CaYAgAl(110) surface (F-43m), d_slab = 5.1 Å | r²SCAN | average DOS within approximately ±0.2 eV of the Fermi level: 0.828 states/eV per atom
CuInSn, (101) surface slab, ~11 Å slab cut parallel to {111} of the cubic parent structure, with Pd occupying the outermost In sites | HSE06 (remark: doubtful) | average DOS within approximately ±0.2 eV of the Fermi level: 0.326 states/eV per atom
VRuO3(010) surface (P-1), d_slab = 12.7 Å | PBEsol | average DOS within approximately ±0.2 eV of the Fermi level: 0.469 states/eV per atom | spin polarization near the Fermi level: 38.86 % | highest spin moment of any atom: 0.977 μ_B
LaPd2Sn2(010) surface (C2/m), d_slab = 3.4 Å | r2SCAN+SOC | average DOS within approximately ±0.2 eV of the Fermi level: 0.974 states/eV per atom
CoPtNi3Al3(110) surface (P4mm), d_slab = 10.0 Å | PBEsol | average DOS within approximately ±0.2 eV of the Fermi level: 0.683 states/eV per atom
Ta5Nb2Ni6 (R-3m), (10-11) surface, 12.5 Å film | r²SCAN | average DOS within approximately ±0.2 eV of the Fermi level: 1.030 states/eV per atom
Ti2RuNi2Al5(110) surface (P4/mmm), d_slab = 8.2 Å | r²SCAN | average DOS within approximately ±0.2 eV of the Fermi level: 0.581 states/eV per atom
HfPd8Al2(001) surface (Immm), d_slab = 12.2 Å | r²SCAN | average DOS within approximately ±0.2 eV of the Fermi level: 0.303 states/eV per atom
Hf2Si(100) surface (I4/mcm), d_slab = 9.8 Å | HSE06 | average DOS within approximately ±0.2 eV of the Fermi level: 0.482 states/eV per atom
CoAuCuSn3(10-10) surface (P-3m1), d_slab = 10.6 Å | r²SCAN | average DOS within approximately ±0.2 eV of the Fermi level: 0.584 states/eV per atom
Mg4Pt5Al (P4/mmm) | HSE06 | average DOS within approximately ±0.2 eV of the Fermi level: 0.211 states/eV per atom
Ti4Mo (P21/m), (001) surface, 8.0 Å film | r2SCAN+SOC | average DOS within approximately ±0.2 eV of the Fermi level: 1.655 states/eV per atom
ordered TiIn0.5Ga0.5 (P4/mmm) | r2SCAN-L | average DOS within approximately ±0.2 eV of the Fermi level: 0.729 states/eV per atom | Fermi-surface average of vF: 3.311 10⁵ m/s
Ca2Mg2Cu, (11-20) surface slab, about 8 Å thick, orientation given in the ordered crystal's axes, with lithium in place of the outermost calcium | AM05 (remark: doubtful) | average DOS within approximately ±0.2 eV of the Fermi level: 0.467 states/eV per atom
SrCu (R-3m) | BEEF-vdW | average DOS within approximately ±0.2 eV of the Fermi level: 0.579 states/eV per atom
Hf2PtGa2(100) surface (C2/m), d_slab = 9.0 Å | optB88-vdW | average DOS within approximately ±0.2 eV of the Fermi level: 0.780 states/eV per atom